Simulation summary

At the PBEsol level, the point defect N_O (5-fold site) in Ba3Ge2NiO8 [P-3m1] (1 in 16) shows a lattice parameter a of 5.665 Å, a c of 7.323 Å, an average nearest-neighbor distance at the doped site of 1.849 Å and a ΔV_atom/V_atom of 0.479 %.
According to r2SCAN, the Al2Co3Ga (110) surface [P4/mmm] (6.0 Å film) has a WF of 4.89 eV.
According to r2SCAN+rVV10, In substituting for Sb in Sr4SbP2 [I-42d] (1 in 4) has a ΔE_sub of 1.04 eV.
At the PBEsol level, Cr substituting for Mg in MgB4 [Pnma] (1 in 8) shows a total magnetization of the cell of 4.075 Bohr magnetons and a largest local spin magnetic moment μ_spin of 3.251 Bohr magnetons.
At the PBEsol level, the (10-10) surface of Nb2V3Fe [P63/mmc] (8.6 Å film) shows a density of states within about 0.2 eV of the Fermi energy of 1.244 states/eV per atom.
According to r2SCAN, Ti5Si2Bi [Fmmm] has a density of states within about 0.4 eV of the Fermi energy of 0.959 states/eV per atom.
According to HSE06, Co3GeSi3 [Cm] has a volume of 12.5 Å^3/atom.
At the SG4 level, the (110) surface of NH4At [P-43m] (12.3 Å film) shows a theoretical energy band gap of 2.34 eV.
At the HSE06 level, the PdTe (11-20) surface [R3m] (16.6 Å film) shows a WF of 4.99 eV.
At the r2SCAN level, Zr substituting for Pt (next to 3 Pt and 3 Te) in mitrofanovite Pt3Te4 [R-3m] (1 in 12) shows a lattice parameter a of 4.023 Å, a c of 37.46 Å, an average bond length at the dopant site (6 nearest neighbors) of 2.799 Å and a ΔV_atom/V_atom of 2.076 %.
According to r2SCAN, the Co6Cu (001) surface [C2/m] (7.3 Å film) has a total magnetic moment per atom of 1.64 μB per atom.
According to PBEsol, the (110) face of cotunnite (Cl2Pb) (7.2 Å film) has an average nearest-neighbor distance of 2.699 Å, a film thickness (nucleus to nucleus) of 7.040 Å and a shortest interatomic distance d_min of 2.629 Å.
According to HISS, In4P3As [P3m1] has a theoretical direct band gap of 1.407 eV and a hole effective mass (harmonic mean over directions) of 0.207 m_0.
According to r2SCAN, the GeIr (100) surface [Pnma] (5.6 Å film) has a WF of 5.02 eV.
At the r2SCAN level, the neutral point defect Vac_P (site 1 of 2) in La5P4Sb [C2/m] (30-atom cell) shows a density of states within about 0.4 eV of the Fermi energy of 0.284 states/eV per atom.
At the PBEsol level, Cu2OTi3 [P4_132] shows a νH of 0.281.
According to LDA, the neutral point defect Vac_S (site 6 of 6) in In2Li2S6Si [Cc] (44-atom cell, from the pure elements) (remark: doubtful: it includes the strain energy of another functional's geometry) has an energy of formation of 2.51 eV.
At the r2SCAN level, the point defect Si_As in AsCoS [Pca2_1] (1 in 8) shows a lattice parameter a of 5.548 Å, a length of lattice vector b of 5.561 Å, a c of 5.543 Å, an average bond length at the dopant site (4 nearest neighbors) of 2.317 Å and a ΔV_atom/V_atom of -0.548 %.
At the PBEsol level, the point defect S_Te in AgAuTe [C2/m] (12.5% S) shows a lattice parameter a of 7.505 Å, a length of lattice vector b of 6.639 Å, a c of 5.575 Å, an average bond length at the dopant site (4 nearest neighbors) of 2.489 Å and a ΔV_atom/V_atom of -1.643 %.
According to r2SCAN+SOC, Ta3GeN [Cmcm] has a density of states within about 0.4 eV of the Fermi energy of 0.399 states/eV per atom.
According to WC, the Pt2RhTi3 (101) surface [P4/mmm] (10.9 Å film) has a density of states within about 0.2 eV of the Fermi energy of 1.174 states/eV per atom.
At the LDA level, the neutral point defect Vac_Ga (next to 1 N) in Ga3N2P [P3m1] (24-atom cell, from the pure elements) (remark: doubtful: it includes the strain energy of another functional's geometry) shows an energy of formation of 1.38 eV.
At the r2SCAN level, P substituting for S (next to 3 Ti) in TiMoS2Se2 [P3m1] (1 in 8) shows a density of states within about 0.4 eV of the Fermi energy of 0.195 states/eV per atom.
At the r2SCAN+D3(BJ) level, the point defect Br_Se (site 4 of 4) in PdPt5Se12 [C2/m] (1 in 24) shows a ΔE_sub of 0.20 eV.